Calculations on one F atom on free-standing monolayer h-BN with a 21.8° tilt boundary of pentagons and heptagons, with N-N bonds (the relaxed defect's two sides differ, and one is called the upper, where it lands from above) with r2SCAN+rVV10 yield a harmonic wavenumber of the guest with the sheet held still (highest mode) of 607 cm-1, a harmonic wavenumber of the guest with the sheet held still (2nd highest mode) of 268 cm-1 and a harmonic wavenumber of the guest with the sheet held still (3rd highest mode) of 253 cm-1.